Calculated properties

Within PW91, the sodium copper iodide Na3CuI4 [P-43m, No. 215] is found to have a lowest ω_opt(Γ) (< 0 if imaginary) of 20.35 cm⁻¹.
the barium neodymium protactinium oxide Ba2NdPaO6 [Fm-3m, No. 225] was studied in PBEsol, where its calculated energy band gap equals 0.49 eV.